ligand exchange reaction [Mn(NH3)3(H2O)3]²⁺ + NH3 → [Mn(NH3)4(H2O)2]²⁺ + H2O in water by PBE0-D3(BJ)/SMD//B3LYP-D4 with 12 explicit outer waters (remark: the same calculation in ωB97M-V/SMD missed its lab check; the method's mean absolute error on like measurements is 2.2 log units) -> log10 of the stability constant at 25 °C 1.8
Ge in place of one Ir atom 0.6 Å below the Si-terminated IrSi(011) surface, axes b < a < c, Ge relaxes off the site by BEEF-vdW on rescaled rev-vdW-DF2 geometries (remark: the same calculation in rev-vdW-DF2 missed its lab check on pure metals; metastable, as the impurity lies lower away from the site; reference state: a whole plane shifted sideways, so it may depend on the slab's size) -> energy of the impurity at this site relative to the same kind of site 3.5 Å deep (negative means more stable here) -1.26 eV
tetragonal Nb3Ru5B2 (P4/mbm), after r2SCAN structural relaxation by r2SCAN with spin–orbit coupling -> resistivity–mean free path product for transport along a, constant-λ approximation 89.4 ×10⁻¹⁶ Ω m², resistivity–mean free path product for transport along c, constant-λ approximation 13.9 ×10⁻¹⁶ Ω m², ρλ (constant λ, from direction-averaged σ) 31.9 ×10⁻¹⁶ Ω m²
clean Cu(111), reaction [C5H4N]* + Hf(NEtMe)4 → NEtMe* + [C5H4N]Hf(NEtMe)3* (Hf(NEtMe)4 = tetrakis(ethylmethylamido)hafnium) at a full inhibitor layer of pyridine (bound by pyridine → C5H4N* + ½ H2; 4.7 per nm²), less one molecule per cell,, 1.48 nm² periodic slab, gas held at 10 Pa by transition-state theory on r2SCAN+rVV10 (remark: not checked against measurements; a surface atom is drawn up, over an unknown barrier; from a constrained structure, not a true saddle; the final products' energy is unknown; with estimated vibrations) -> log10(r_net / s⁻¹) per site at 150 °C, competing reactions neglected -28.1, log10(r_net / s⁻¹) per site at 250 °C, competing reactions neglected -23.6, log10(r_net / s⁻¹) per site at 350 °C, competing reactions neglected -20.4
cubic boron monophosphide, antimony atom occupying a boron lattice site (Sb(B)), charge q = 0, n_def = 1×10²⁰ cm⁻³ by HSE06 (partly with r2SCAN force constants) + T-matrix and Boltzmann transport (remark: the same calculation in r2SCAN missed its lab check; rough, as its electronic state depends on the k-points) -> lattice thermal conductivity κ_L at 300 K for a boundary mean free path of 20 nm 26.7 W/(m·K), lattice thermal conductivity κ_L at 300 K for a boundary mean free path of 100 nm 57.8 W/(m·K), lattice thermal conductivity κ_L at 300 K for a boundary mean free path of 1000 nm 91.1 W/(m·K)
an extra H atom in amorphous TiSi, mean over cells, without zero-point energy by PBEsol on rescaled r2SCAN geometries (remark: not checked against measurements; a learned potential made the glass) -> absorption energy per atom at the most stable site relative to H2 gas -0.65 eV
lone aluminum adatom at a B step on Al(111) whose edge has indium in every second site by transition-state theory on r2SCAN+rVV10 (remark: this method missed its lab check on barriers; the adatom is metastable, as it's lower once it enters or rearranges the surface; the added element's arrangement is assumed) -> ledge-diffusion hop rate per path along the step bottom at 25 °C 1e+07 s⁻¹, ledge-diffusion hop rate per path along the step bottom at 100 °C 1.3e+08 s⁻¹, ledge-diffusion hop rate per path along the step bottom at 250 °C 2.6e+09 s⁻¹, ledge-diffusion hop rate per path along the step bottom at 400 °C 1.3e+10 s⁻¹
near-interfacial V_O in an amorphous SiO2/InGaZnO4 bilayer, both layers amorphous, 1.3 Å into the amorphous SiO2 from interface 2, total charge +1, reaction: among the atoms of Si-H-Si, a step that breaks In-O, Zn-O, Zn-O, O-Si and Si-H and forms In-O, Zn-O, Si-Si and O-H by r2SCAN + harmonic transition-state theory (remark: one path at one site in one model; a more direct path may be much lower; the products have a lower arrangement; only H's modes are counted; no tunnelling; not checked against measurements) -> deuterium kinetic isotope effect (k_H/k_D) for the backward reaction at 125 °C 3.0, deuterium kinetic isotope effect (k_H/k_D) for the backward reaction at 400 °C 2.0
Ti(OiPr)4 adsorbed on β-Si3N4(0001) with 6.0 OH and 6.0 NH per nm², adsorbed as the whole molecule, 0.67 per square nanometre by RPBE-D3//r2SCAN+rVV10 (remark: not checked against measurements; the surface is metastable, as it has a lower form) -> adsorption energy, defined as E(adsorbate/surface) − E(surface) − E(free adsorbate) -1.19 eV
gaseous LiMe, name: methyllithium by CCSD(T)//ωB97X-D3(BJ) (remark: not checked against measurements) -> vertical IE 7.48 eV, AIE 6.80 eV, EA (vertical) 0.30 eV
alpha-quartz SiO2 (P3221), Mg on Si's site next to S on O's site, charge 0, atom: O with 1 Si at 1.68 Å, 1 S at 1.74 Å and 1 Mg at 2.06 Å, 1.3 Å from the defect by DFT (r2SCAN) -> ground-state partial charge on oxygen from Bader analysis -1.36 e, change in O Bader charge relative to the perfect crystal 0.26 e
ionizing electron–Sn(SiH3)4 collision in the gas phase that yields the Sn(SiH3)3 cation, a neutral SiH3 fragment and 2 free electrons by B2GP-PLYP-D3(BJ)//ωB97X-D3(BJ) (remark: not checked against measurements) -> 0 K thermochemical limit for the reaction 9.49 eV
amorphous Ga-Zn oxide (Ga:Zn = 1:2), O atom (of those within 4 Å) whose 1s level changes most at an O vacancy (charge +2) by HSE06 ΔSCF on r2SCAN geometries (remark: not checked against measurements; a learned potential made the glass; without the cell's charged background, about 0.2 eV higher per unit of positive charge; most sites include a lasting rearrangement of the glass) -> O 1s BE shift vs. the defect-free film's O mean (average of 7 sites) 0.55 eV, ΔBE(O 1s) relative to the O mean in the defect-free film (min of 7 sites) -0.06 eV, ΔBE(O 1s) relative to the O mean in the defect-free film (max of 7 sites) 1.33 eV
fcc Rh(111) with a thin melt-quenched Ru overlayer, 32 atoms/nm² layer, averaged over 2 samples, 100 Å² surface cell by DFT (r2SCAN) (remark: not checked against measurements; a learned potential made the layer; so thin a layer can crystallize, which makes the result depend on the cell) -> fraction of reflected electrons with conserved in-plane wavevector 1, fraction of electrons reflected into a different band 0.33
clean W(110), Si2Cl6 adsorbed on a full inhibitor layer of butanethiol (bound by BuSH → C4H9* + S* + ½ H2; 2.7 per nm²), less one molecule per cell,, 1.48 nm² periodic slab, gas held at 10 Pa by transition-state theory on rev-vdW-DF2//r2SCAN+rVV10 (remark: not checked against measurements; with estimated vibrations) -> log10(θ) at adsorption-desorption equilibrium for the intact molecule, 400 °C, reactions ignored -10.3
the reaction Co(tmeda)Cl2* + AlH(CH3)2* → Co(tmeda)Cl* + AlH(CH3)2Cl* on Al/Co-terminated CoAl(110), tmeda: tetramethylethylenediamine by harmonic transition-state theory on r2SCAN+rVV10//rev-vdW-DF2 (remark: the same calculation in rev-vdW-DF2 missed its lab check on barriers; the energy of spin polarization is rev-vdW-DF2's; may be too high, as its change with spin is borrowed; only an estimate, as no saddle converged; the slab's lower magnetic state isn't used; further bonds break past the saddle) -> log10 of the forward rate constant in site⁻¹ s⁻¹ at 200 °C and unit coverages 9.1, log10 of the forward rate constant in site⁻¹ s⁻¹ at 300 °C and unit coverages 9.3, log10 of the forward rate constant in site⁻¹ s⁻¹ at 400 °C and unit coverages 9.5, 300 °C reverse rate constant per site at unit coverages, log10(k/s⁻¹) 4.8
transition state for gas-phase abstraction from SiBr4 by atomic hydrogen to give SiBr3 and HBr, via the spin-doublet route by ωB97X-D3(BJ) -> breaking Si–Br bond length 2.40 Å, Mayer bond order of the scissile silicon–bromine bond 0.87, distance between the H and Br atoms of the bond being made 1.67 Å, MBO of the forming H–Br bond 0.48
clean Ru(0001), reaction [S]* + HfCl4 → Cl* + [S]HfCl3* at a full inhibitor layer of benzenethiol (bound by PhSH → C6H5* + S* + ½ H2; 1.9 per nm²), 1.57 nm² periodic slab, gas held at 10 Pa by transition-state theory on optB88-vdW//r2SCAN+rVV10 (remark: not checked against measurements; an unconfirmed saddle; the product can fall back, so it assumes a further step that takes 1 s; the separated products may be too high; with estimated vibrations) -> log10(r_net / s⁻¹) per site at 150 °C, competing reactions neglected -9.1, log10(r_net / s⁻¹) per site at 250 °C, competing reactions neglected -9.9, log10(r_net / s⁻¹) per site at 350 °C, competing reactions neglected -10.4
T-phase (P42/nmc) HfO2 (112) film with 8 layers of metal ions and vacuum on both sides, 1 adsorbed NH3 per face per 36 Å² surface unit cell, indices based on a 3.6 × 3.6 × 5.2 Å unit cell by r2SCAN+rVV10 (remark: not checked against measurements) -> total energy of the corresponding bulk phase relative to the bulk m-phase (P21/c) 127.8 meV per cation
indium monoarsenide, silicon interstitial defect (Si(i)), +2 charge state, excluding phonon scattering by free carriers by r2SCAN + T-matrix and Boltzmann transport (remark: this method missed its lab check on dopants that give free carriers; the defect's scattering is probably a little low; the host's gap nearly or wholly closes in this functional) -> lattice heat conductivity for 1 × 10¹⁷ defects per cubic centimetre at 300 K 24.2 W/(m·K), lattice thermal conductivity at 300 K for a defect concentration of 1 × 10¹⁸ cm⁻³ 23.9 W/(m·K), lattice thermal conductivity at 300 K for a defect concentration of 1 × 10¹⁹ cm⁻³ 22.2 W/(m·K), lattice thermal conductivity at 300 K for a defect concentration of 1 × 10²⁰ cm⁻³ 15.5 W/(m·K), κ_lat(300 K) at a defect concentration of 1×10²¹ cm⁻³ 8.02 W/(m·K)
bare (010) surface plane of NiSi (Pnma indexing, shortest cell edge along b), reaction SiMe3(NMe2) → SiMe3* + NMe2* (SiMe3(NMe2) = (dimethylamino)trimethylsilane), lateral cell area: 1.13 nm² by r2SCAN+rVV10 (remark: this method missed its lab check on barriers; the slab has a lower form) -> transition-state energy relative to the adsorbed state 0.99 eV, TS energy relative to separated reactants -0.56 eV
gas-phase ligand exchange between SiHCl3 and SiH2Cl2 to form SiCl4 and SiH3Cl by r2SCAN-D4//ωB97X-D3(BJ) (remark: not checked against measurements) -> Δ_rH(298 K) 6.8 kJ/mol
Mo on Ni's site in amorphous Ni55W45, mean over sites by RPBE on r2SCAN geometries (remark: not checked against measurements; a learned potential made the glass; only 1 site gave a value; sites were chosen for an easy hop of the host's atom) -> migration energy for exchange with a neighbouring Ni vacancy 0.17 eV
W native oxide, modeled as a-WO3 with 4.1 OH/nm², reaction O-H* + Ru(EtCp)2 → O-Ru(EtCp)* + EtCpH (Ru(EtCp)2 = bis(ethylcyclopentadienyl)ruthenium) at a full inhibitor layer of acetic acid (bound by AcOH + OH* → C2H3O2* + H2O; 3.4 per nm²), less one molecule per cell,, lateral cell area: 1.46 nm² by optB88-vdW//r2SCAN+rVV10 (remark: not checked against measurements; from a constrained structure, not a true saddle; its electronic state is in doubt; one patch of a glass that a learned potential made) -> transition-state energy relative to the adsorbed state 1.37 eV